First-principles data

4H-SiC, Ag<sub>Si</sub>, 4H polytype, hexagonal (h) Si site, charge -1, 2 unpaired electrons by r2SCAN meta-GGA (remark: rough, as its electronic state depends on the k-points) -> nearest-neighbor Ag–C distance 2.13 angstrom, d(Ag–C) for the 2nd–3rd nearest C atoms 2.14 angstrom, distance between Ag and its 4th closest C neighbour 2.15 angstrom